{"formula": "TS2, oxidation of Ge-Si by H₂O₂ in water, cluster Ge(SiH₃)(OH)₂-SiH₃ (model of SiGe)", "case": "6 further explicit waters, etchant at 1 mol/L, multistep oxidation; at this point: H transfer", "xc": "ωB97M-V/SMD//B3LYP-D4", "Wiberg bond index (WBI) for the Ge-Si bond to the departing group": 0.79, "IAO-derived charge of the germanium center [e]": 0.72, "charge of the departing Si atom in the intrinsic atomic orbital basis [e]": 0.64}
{"formula": "first intermediate in the aqueous oxidation of the Ge-Si bond of Ge(SiH3)3-SiH3 (a cluster model of SiGe) by H2O2 with NH3", "case": "3 further explicit waters, etchant at 1 mol/L, its parts already together, multistep oxidation; at this point: with the bond whole", "xc": "ωB97M-V/SMD//B3LYP-D4", "Wiberg bond index (WBI) for the Ge-Si bond to the departing group": 0.92, "IAO-derived charge of the germanium center [e]": -0.31, "charge of the departing Si atom in the intrinsic atomic orbital basis [e]": 0.58}